Calculated properties

zinc-blende MgSe (space group F-43m), Ni substituting for Mg, 1 in 27; DFT-PBEsol; energy of substitution 3.3 eV
MgSc4Ag2Zn (space group R-3m), In substituting for Mg, 1 in 4; PET-MAD-S 1.6 (machine-learned potential); energy of substitution -1.1 eV
monoclinic Al3 Ga4 N5 P2 (space group Cm, #8), Ge_Ga (site 3 of 4), site fraction 1/8; DFT-HSE06; energy of substitution 2.2 eV
Na2CaSnBr6 (space group R3), Li substituting for Na (site 2 of 2), 1 in 6; DFT-PBEsol; energy of substitution 0.1 eV
PdZn7 (space group Fm-3m), Li substituting for Pd, 1 in 4; MACE-MPA-0 (machine-learned potential); energy of substitution 0.7 eV
monoclinic LiBaPO4, As_P, site fraction 1/6; DFT-PBEsol (remark: doubtful: two programs disagree under PBEsol); energy of substitution 4.2 eV
hexagonal As1 Sb3 Zr5 (space group P63/mcm, #193), In_Sb, site fraction 1/12; DFT-r2SCAN; energy of substitution 0.3 eV
orthorhombic Al1 Pd2 (space group Pnma, #62), Cd_Al, site fraction 1/8; MACE-MPA-0 (machine-learned potential); energy of substitution 1.7 eV
monoclinic Ru6 Sc5 Zr1 (space group C2/m, #12), Ta_Sc (site 3 of 3), site fraction 1/10; DFT-PBEsol; energy of substitution -0.7 eV
monoclinic La3 O3 Sn1 (space group C2/m, #12), Bi_Sn, site fraction 1/4; DFT-PBEsol; energy of substitution -0.7 eV
tetragonal Ag1 Ir1 Ru6 (space group P4/mmm, #123), Cu_Ag, site fraction 1/4; DFT-PBEsol; energy of substitution -0.8 eV
monoclinic Al3 Cu1 Pt4 (space group C2/m, #12), Sn_Al (next to 4 Al and 8 Pt), site fraction 1/12; PET-OMat-S (machine-learned potential); energy of substitution 2.4 eV